## CdO$_6$Sc$_2$Sn (P$\bar{6}$m2, no. 187)
DFT-PBEsol results
heat of formation: -2.29 eV/atom

## Mo2SSe3 (P-3m1), -0.8% biaxial strain in the (0001) plane
PBE+D3(BJ) results
computed direct band gap: 1.527 eV

## α-NiS, biaxial ε$_∥$ = +2.4%, (0001) plane
AM05 results
DOS within ~0.2 eV of E$_F$: 0.725 states/eV per atom
average band velocity magnitude at E$_F$: 3.313 10⁵ m/s

## AlB$_5$N$_4$P$_2$ (P3m1, no. 156)
rev-vdW-DF2 results
lattice constant a: 2.872 Å
unit-cell edge length c: 19.43 Å
volumetric mass density: 2.381 g/cm³
⟨d$_{NN}$⟩: 1.683 Å
shortest P–X distance (X in the first shell): 1.732 Å
distance from phosphorus to the furthest atom in its first coordination sphere: 1.734 Å

## Cd2SeTe (P-4m2)
PBE+SOC results
remark: without LO-TO splitting
ω$_{max}$(Γ): 167 cm^-1

## MoO$_6$W (P4mm, no. 99)
DFT-PBE results
remark: doubtful: the gap is so narrow that the bands may be crossed or inverted
computed bandgap: 0.06 eV

## Hf$_2$NbO$_9$Sr$_3$ (P$\bar{3}$m1, no. 164)
DFT-PBEsol results
mean atomic volume: 13.5 Å3/atom

## HfNbTi2O8 (Cmm2)
WC results
remark: doubtful
DOS within ~0.4 eV of E$_F$: 0.354 states/eV per atom
spin polarization near the Fermi level: 27.60 %

## VNbS4 (Cmmm)
DFT-PBEsol results
DOS within ~0.2 eV of E$_F$: 0.650 states/eV per atom

## MoReS$_4$ (P$\bar{6}$m2, no. 187)
DFT-r2SCAN results
remark: doubtful: it includes the strain energy of another functional's geometry
heat of formation: -0.65 eV/atom

## BiMg (P$\bar{6}$m2, no. 187), biaxial ε$_∥$ = +1%, (0001) plane
DFT-PBEsol results
ε$_⊥$ (normal to the (0001) plane): -0.787 %

## NiPtSi$_4$Zr$_2$ (Pm, no. 6)
DFT-PBEsol results
DOS within ~0.2 eV of E$_F$: 0.290 states/eV per atom

## AlAsMg$_{10}$ (Amm2, no. 38)
SevenNet-l3i5 (machine-learned potential) results
mean atomic volume: 21.8 Å3/atom

## IrNiSi$_2$Ti$_2$ (Pmn2$_1$, no. 31), biaxial ε$_∥$ = -3%, (100) plane
DFT-PBEsol results
mean atomic volume: 13.2 Å3/atom

## As$_3$O$_{14}$PSi$_2$ (P1, no. 1), biaxial ε$_∥$ = -2%, (001) plane
HSE06@PBE results
computed bandgap: 4.92 eV

## GaSe, sheet
HSE06@PBE results
ionization potential (IP): 6.32 eV